Computed values

[rev-vdW-DF2] Cl-doped stepped Ru(10-15) (one dopant atom on the Ru site 0.8 Å below the surface), optimized geometry has Cl off its nominal site (remark: metastable, as the impurity lies lower away from the site): perpendicular height of chlorine measured from the outermost atoms of the clean surface = 0.74 Å, off-center displacement of Cl = 2.37 Å, nearest-neighbor Cl–Ru distance = 2.41 Å, Cl Bader charge = -0.47 e, maximum relaxation distance of any host atom = 0.08 Å
[rev-vdW-DF2] Al-terminated θ-CuAl2(001) with subsurface interstitial Cl, 1.4 × 10¹⁴ Cl atoms/cm², most stable position down to a depth of 2.15 Å: perpendicular height of chlorine measured from the outermost atoms of the clean surface = -1.14 Å, nearest-neighbor Cl–Al distance = 2.22 Å, Cl Bader charge = -1.11 e
[rev-vdW-DF2] Cl in place of one Mo atom 5.2 Å below the Mo(111) surface: perpendicular height of chlorine measured from the outermost atoms of the clean surface = -5.41 Å, off-center displacement of Cl = 0.41 Å, nearest-neighbor Cl–Mo distance = 2.45 Å, Cl Bader charge = -0.75 e, maximum relaxation distance of any host atom = 0.09 Å
[rev-vdW-DF2] atomic Cl on the Al-terminated RuAl(100) surface, 1.4 Cl atoms/nm², most stable site: perpendicular height of chlorine measured from the outermost atoms of the clean surface = 2.43 Å, nearest-neighbor Cl–Al distance = 2.21 Å, Cl Bader charge = -0.85 e
[rev-vdW-DF2] Cl substituting for one Ni atom at a depth of 4.3 Å in Al-terminated NiAl(100): perpendicular height of chlorine measured from the outermost atoms of the clean surface = -3.91 Å, off-center displacement of Cl = 0.40 Å, nearest-neighbor Cl–Al distance = 2.51 Å, nearest-neighbor Cl–Ni distance = 2.86 Å, Cl Bader charge = -1.15 e, maximum relaxation distance of any host atom = 0.32 Å
[rev-vdW-DF2] substitutional Cl on one Si site 0.5 Å below the Si-terminated (112) surface of tetragonal WSi2, optimized geometry has Cl off its nominal site (remark: a whole plane shifted sideways, so it may depend on the slab's size; metastable, as the impurity lies lower away from the site): perpendicular height of chlorine measured from the outermost atoms of the clean surface = 0.85 Å, off-center displacement of Cl = 1.83 Å, nearest-neighbor Cl–Si distance = 2.25 Å, nearest-neighbor Cl–W distance = 2.57 Å, Cl Bader charge = -0.67 e, maximum relaxation distance of any host atom = 0.48 Å
[rev-vdW-DF2] Si/Ti-terminated Ti5Si3(0001) with one outermost Si atom replaced by Cl (remark: metastable, as the impurity lies lower away from the site): perpendicular height of chlorine measured from the outermost atoms of the clean surface = 0.75 Å, off-center displacement of Cl = 0.75 Å, nearest-neighbor Cl–Ti distance = 2.55 Å, Cl Bader charge = -0.80 e, maximum relaxation distance of any host atom = 0.54 Å
[rev-vdW-DF2] subsurface Cl interstitial in NiSi(010) (Ni/Si termination), axes b < a < c, 1.7 Cl atoms/nm², most stable site 2.15 to 4.3 Å deep (remark: a host atom moved far off its site; metastable, as a structure with a displaced host atom lies over 1 eV lower): perpendicular height of chlorine measured from the outermost atoms of the clean surface = -3.38 Å, nearest-neighbor Cl–Ni distance = 2.11 Å, nearest-neighbor Cl–Si distance = 2.20 Å, Cl Bader charge = -0.71 e
[rev-vdW-DF2] Cl in place of one N atom 2.1 Å below the TiN(100) surface: perpendicular height of chlorine measured from the outermost atoms of the clean surface = -2.01 Å, off-center displacement of Cl = 0.14 Å, nearest-neighbor Cl–Ti distance = 2.33 Å, Cl Bader charge = -0.85 e, maximum relaxation distance of any host atom = 0.49 Å
[rev-vdW-DF2] Cl in place of one Si atom 2.8 Å below the Si/Ti-terminated C54-TiSi2(131) surface, axes a < b < c: perpendicular height of chlorine measured from the outermost atoms of the clean surface = -2.80 Å, off-center displacement of Cl = 0.03 Å, nearest-neighbor Cl–Ti distance = 2.49 Å, nearest-neighbor Cl–Si distance = 2.75 Å, Cl Bader charge = -0.81 e, maximum relaxation distance of any host atom = 0.39 Å
[rev-vdW-DF2] single Cl dopant replacing a host atom 3.7 Å under the Rh(100) surface: perpendicular height of chlorine measured from the outermost atoms of the clean surface = -3.28 Å, off-center displacement of Cl = 0.45 Å, nearest-neighbor Cl–Rh distance = 2.46 Å, Cl Bader charge = -0.35 e, maximum relaxation distance of any host atom = 0.08 Å